Computed values

Calculations on NaNbOCl4 [C2] with r2SCAN+rVV10 yield a Na-site Vzz of 0.50 ×10²¹ V/m², an EFG asymmetry parameter η at the Na site of 0.45, an unsigned quadrupole coupling constant (QCC) of Na of 1.25 MHz, a maximum sodium nuclear quadrupole resonance (NQR) frequency of 0.648 MHz, a Nb-site Vzz of -15.7 ×10²¹ V/m² and an EFG asymmetry parameter η at the Nb site of 0.28.
Calculations on La4PNSe2 [P2/m] with r2SCAN+rVV10 yield a P-site Vzz of 0.50 ×10²¹ V/m², an EFG asymmetry parameter η at the P site of 0.36, a N-site Vzz of -0.39 ×10²¹ V/m², an EFG asymmetry parameter η at the N site of 0.45, an unsigned quadrupole coupling constant (QCC) of N of 0.192 MHz and a maximum nitrogen nuclear quadrupole resonance (NQR) frequency of 0.165 MHz.